Computed values

Within HSE06, an O interstitial near where Al2O3 meets the (0001) face of Al0.25Ga0.75N (0.5 Å into the Al0.25Ga0.75N from interface 1, the Ga face, (0001), of Al0.25Ga0.75N against Al2O3, bonded to 1 Al + 3 Ga at charge +2, bonded to 1 Al + 2 Ga at charge -2) (remark: one site in one model; the defect moves or rebonds away from this site; its depth differs with its charge) is found to have a net spin moment (charge state -2) of 0.00 μB, a length of the O atom's shortest bond, to Al (charge state -2) of 1.779 Å and an intrinsic atomic orbital (IAO) charge of the O atom (charge state -2) of -0.80 e.
Within HSE06, interstitial C near the interface of amorphous Al2O3 on amorphous InGaZn4O7 (1.3 Å into the amorphous Al2O3 from interface 2, bonded to 2 O + 1 Zn at charge +2, bonded to 1 Al + 1 In + 2 O at charge 0) (remark: one site in one model; its depth differs with its charge) is found to have a net spin moment (charge state +2) of 0.00 μB, a length of the C atom's shortest bond, to O (charge state +2) of 1.270 Å and an intrinsic atomic orbital (IAO) charge of the C atom (charge state +2) of 0.11 e.
Within HSE06, a regular Si–Si bond with 2 extra H near the interface of SiO2 on Si0.75Ge0.25(001) strained to the silicon lattice (at a depth of 1.6 Å in the Si0.75Ge0.25 from interface 1) (remark: one site in one model; the defect moves or rebonds away from this site; its depth differs with its charge) is found to have a net spin moment (charge state +1) of 1 μB and a largest Hirshfeld spin of one atom, on Ge (charge state +1) of 0.50 μB.
an As vacancy near the interface of Al2O3 on an As-terminated In0.5Ga0.5As(001) surface (In0.5Ga0.5As side of interface 1 (upper As-terminated (001) face, against Al2O3), 9.7 Å deep, coordinated by 2 Ga + 2 In) was studied in HSE06 (remark: one site in one model), where its net spin moment (charge state +3) equals 0.00 μB and its shortest distance across the vacancy, In-In (charge state +3) equals 4.99 Å.
N_O near the a-HfO2/a-InGa3Zn2O8 interface (interface 1, depth 1.9 Å into a-HfO2, CN(Hf) = 3, CN(Zn) = 1) was studied in HSE06 (remark: one site in one model), where its net spin moment (charge state +3) equals 0.00 μB, its length of the N atom's shortest bond, to O (charge state +3) equals 1.389 Å and its intrinsic atomic orbital (IAO) charge of the N atom (charge state +3) equals -0.14 e.
Within HSE06, As_Ga in free-standing monolayer GaSe (remark: such sites, shapes and spins missed their lab check) is found to have a net spin moment (charge +2) of 0.0 μB, a distance from the As atom to its nearest neighbour, Se (charge +2) of 2.39 Å, a Bader charge of the As atom (charge +2) of 0.39 e, a net spin moment (charge +1) of 1 μB, a distance from the As atom to its nearest neighbour, Se (charge +1) of 2.41 Å and a Bader charge of the As atom (charge +1) of 0.26 e.
Within HSE06, Al on Si's site near the interface of SiO2 on the polar faces of 4H-SiC (1.4 Å into the 4H-SiC from interface 2, the C face, (000-1), of 4H-SiC against SiO2, at a site bonded to 4 C) (remark: one site in one model) is found to have a net spin moment (charge state -1) of 0.00 μB, a length of the Al atom's shortest bond, to C (charge state -1) of 1.964 Å and an intrinsic atomic orbital (IAO) charge of the Al atom (charge state -1) of 0.80 e.
O vacancy with added H near the amorphous La2O3/amorphous SiO2 interface (in the amorphous SiO2, 6.0 Å away from interface 1) was studied in HSE06 (remark: one site in one model), where its net spin moment (charge state +1) equals 0.00 μB, its length of the H atom's shortest bond, to Si (charge state +1) equals 1.464 Å and its intrinsic atomic orbital (IAO) charge of the H atom (charge state +1) equals -0.15 e.
Within HSE06, N_O near the a-Al2O3/a-In3GaZn2O8 interface (interface 1, depth 6.9 Å into a-In3GaZn2O8, CN(Ga) = 1, CN(In) = 1, CN(Zn) = 2) (remark: one site in one model; its depth differs with its charge) is found to have a net spin moment (charge state +4) of 1 μB, a length of the N atom's shortest bond, to O (charge state +4) of 1.316 Å, an intrinsic atomic orbital (IAO) charge of the N atom (charge state +4) of 0.03 e and a largest Hirshfeld spin of one atom, on N (charge state +4) of 0.57 μB.
arsenic vacancy (V_As) in the vicinity of the HfO2/GaAs(110) interface (IF 1, upper (110) GaAs face against HfO2, depth 5.0 Å in GaAs, NN: 4 Ga) was studied in HSE06 (remark: one site in one model; the defect moves or rebonds away from this site), where its net spin moment (charge state -3) equals 0.00 μB and its shortest distance across the vacancy, Ga-Ga (charge state -3) equals 2.41 Å.
Within HSE06-D3(BJ) on r²SCAN+rVV10 geometries, the system of one O2 molecule and an unsupported graphene layer with a benzene-like C6 unit cut out and each of the 6 rim atoms functionalized with one H (saddle-point configuration for penetration) is found to have a net spin moment of 1.99 μB.
Within HSE06, a P vacancy with added F near the interface of pseudomorphic In0.5Ga0.5As on InP(001) (2.3 Å into the InP from interface 1) (remark: one site in one model; its depth differs with its charge) is found to have a net spin moment (charge state -1) of 1 μB, a length of the F atom's shortest bond, to In (charge state -1) of 2.167 Å, an intrinsic atomic orbital (IAO) charge of the F atom (charge state -1) of -0.56 e and a largest Hirshfeld spin of one atom, on In (charge state -1) of 0.17 μB.